First-principles data

Task: estimate the DFT (PBEsol) result for TaRh (space group #10).
Answer: shortest distance from Rh to another atom 2.724 Å